First-principles data

crystal & space group & case & theory & mean lattice thermal conductivity at 300 K [W/(m K)] & lattice thermal conductivity across the c axis at 300 K [W/(m K)] & lattice thermal conductivity along the c axis at 300 K [W/(m K)] & mean lattice thermal conductivity at 300 K with a single isotope of each element [W/(m K)] \\
\hline
hexagonal MgZnSSe & No. 186 & at 1 GPa & r2SCAN meta-GGA & 14.51 & 16.55 & 10.42 & 15.19 \\